{"formula": "MoBr4* → MoBr3* + Br* on the Si-terminated Mo3Si(110) surface", "xc": "r2SCAN+rVV10//rev-vdW-DF2", "remark": "this method puts whole depositions too far uphill", "reaction energy for separately adsorbed reactants and products [eV]": -0.58}
{"formula": "decomposition of surface-bound SiClCH3 to surface-bound SiCH3 and chlorine adatom on Ir(111)", "xc": "r2SCAN+rVV10//rev-vdW-DF2", "remark": "not checked against measurements", "reaction energy for separately adsorbed reactants and products [eV]": -0.36}